{"compound": "beta-gallia", "system": "interstitial C atom, q = +4", "method": "GGA-PBEsol", "d(C–O) to the closest O atom [Å]": 1.26, "carbon–oxygen separation for the 2nd to 3rd closest neighbouring oxygen atoms [Å]": 1.32}